Task: estimate the PBEsol ΔSCF on r2SCAN+rVV10 geometries result for a surface Mo atom (bonded to 10 Mo, and to N of the adsorbate; 0.1 Å above the adsorbate-free surface's top heavy atom; one of 3 alike) beside intact adsorbed NH on uncovered (110) face of molybdenum (coverage = 0.89/nm2).
Answer: Mo 3d5/2 BE (vs. E_F, one-point calibration to experiment) 227.88 eV and Mo 3d5/2 binding energy shift relative to the substrate peak -0.02 eV